{"compound": "MgCa2O3", "space_group": "Immm", "method": "evGW0@r2SCAN", "calculated lowest direct band-gap energy E_dir [eV]": 6.593}
{"compound": "Li2TeI6", "space_group": "R-3", "method": "RS-DDH", "calculated lowest direct band-gap energy E_dir [eV]": 3.040}